Q: What does GGA-PBEsol give for La6FeCoSn2 [I4mm] (-3% uniaxial strain along [100], other dimensions held)?
A: The N(E) within ~0.2 eV of E$_F$ is 0.661 states/eV per atom, the strain-induced change in total energy is 8.705 meV/atom and the uniaxial stress σ (positive in tension) is -3.361 GPa.